First-principles data

formula  space group  case  theory  remark  CBM effective mass [m_e]  lab value
SiC  P3m1  -2% biaxial strain in the (11-20) plane  DFT (LDA)  -  0.35  unstrained SiC (α, P63mc): electron mass 0.6 m_e (averaged effective mass)
zinc-blende ZnTe  -  -  MS-B86bl  -  0.09  electron mass 0.12 m_e (weighted average over directions)
Zn4CdS2Se3  R3m  +1.2% isotropic strain within the (0001) plane  optPBE-vdW  -  0.11  -
CaInAlSe4  I-4  +1% biaxial strain in the (100) plane  hybrid DFT (HSE06)  -  0.29  -
Ba3MoO6  C2/m  +4.5% shear strain between [100] and [010]  DFT (r2SCAN)  -  0.89  -
K4Cs2I5Br  Amm2  shear strain of +5.4% between the [001] and [010] directions  DFT-PBEsol  -  0.35  -
MgAt2  I-42d  -  mTASK  -  0.36  -
SnCd2Se3S  Cm  uniaxial [001] strain of +3.6%  hybrid DFT (HSE06)  -  0.20  -
C2H6Hg2O6S2  C2/c  at a pressure of 6 GPa  r2SCAN+D3(BJ)  -  0.74  -
zinc sulfide  P6_3/mmc  -  DFT-PBEsol  -  0.22  ZnS (phase not stated): electron mass 0.28 m_e (at Γ)
Mg8SeTe7  Fmm2  -  DFT (r2SCAN)  -  0.22  -
CdPb5SeTe5  P3m1  -0.8% isotropic strain within the (0001) plane  DFT (r2SCAN)  -  0.20  -
BiAlO3  C2/m  +2% isotropic strain within the (001) plane  DFT-PBEsol  -  0.77  -
C10H4Cl5NO2S  P-1  uniaxial [001] strain of -1%  rev-vdW-DF2  -  4.81  -
Sn2MgO3  Pmn21  +2% biaxial strain in the (001) plane, other dimensions held  DFT-PBEsol  doubtful  0.42  -
GaYO3  Pm-3m  -  DFT (r2SCAN)  -  0.51  -
Ga2SeTe2  Imm2  +0.75% uniaxial strain along [100]  DFT-PBEsol  doubtful  0.27  -
Al2CaTe4  I422  -  MS2  -  0.29  -
tristrontium aluminate  I4/mmm  +1.2% isotropic strain within the (100) plane  DFT-PBEsol  -  0.53  -
SrSnO3  Imma  -  DFT (r2SCAN)  -  0.33  -
neon  Fm-3m  -  DFT (LDA)  -  0.77  Ne (solid, Fm-3m): electron mass 0.5 m_e (from Wannier series of CH3I impurity, impurity exciton spectra)
C6FI2N3O6  C2  -  N12  doubtful  3.98  -
SrAsP2  P-1  -  GLLB-SC  -  0.38  -
Al6ScBAs8  P3m1  -  DFT (r2SCAN)  -  0.12  -
HfSi2O6  C222  -  DFT (r2SCAN)  -  0.56  -
GaAl3Se6  Cm  -  DFT (r2SCAN)  -  0.42  -
CuAcTeO6  P312  -  mBEEF  -  1.42  -
C6H22Br4N2Sn  P-1  at a pressure of 1 GPa  DFT (LDA)  -  0.95  -
α-tin selenide  Pnma  shear strain of +6.75% between the [100] and [001] directions  MS2  -  0.20  -
Cs4Ge2Cl4IBr3  Amm2  -  DFT (r2SCAN)  -  0.28  -
C16H48Ge4Ga2P2  P-1  -  SOGGA  -  0.50  -
AgScS2O8  C2/m  -  PBEsol+U  -  2.20  -